cubic perovskite strontium germanate / rev-vdW-DF2 / formation energy -2.43 eV per atom
VMoSi4 (space group C2/m) / rev-vdW-DF2 / calculated band-gap energy 0.00 eV
As2SSe2 (space group R-3m), (0001) biaxial strain, ε = +1.5% / r2SCAN+D3(BJ) (remark: without LO-TO splitting) / ω_max(Γ) 262 cm-1
orthorhombic VIr / PET-OMAD-S (machine-learned potential) (remark: without LO-TO splitting) / ω_max(Γ) 329 cm-1
RbNaTl2Si2 (space group P4mm) / LDA (remark: doubtful: it includes the strain energy of another functional's geometry) / formation energy 0.16 eV per atom
VRh7 (space group Fm-3m) / PBEsol (remark: without LO-TO splitting) / ω_max(Γ) 265 cm-1
Sc2InAlN4 (space group R-3m) / WC / electron effective mass m* 0.52 mₑ
Pb2CdSnSe4 (space group R3m) / OFR2 / hole effective mass (harmonic mean over directions) 0.237 mₑ
GaSc4N5 (space group I4/m) / r²SCAN / volume 11.1 A^3/atom
KSrHgAs (space group F-43m), keeping the KSrHgSb lattice / HSE06 / calculated smallest valence-to-conduction band gap at the same k-point 1.173 eV
SrBi2HfO6 (space group R3) / BLYP (remark: doubtful: it includes the strain energy of another functional's geometry) / formation energy -2.27 eV per atom
LaTaN2O (space group Fmm2) / TASK / hole effective mass (harmonic mean over directions) 1.739 mₑ
Ag5Al (space group P4/mmm), under uniaxial strain of +1.5% in the [100] direction / vdW-DF-C09 (remark: without LO-TO splitting) / ω_max(Γ) 266 cm-1
ScGaO3 (space group R-3c) / PBEsol / electron effective mass m* 1.39 mₑ
Au2AlGaS4 (space group I-4) / r²SCAN / lowest ω_opt(Γ) (< 0 if imaginary) -47.48 cm-1
Ta2RuAl3 (space group R-3m) / LAK / formation energy -0.54 eV per atom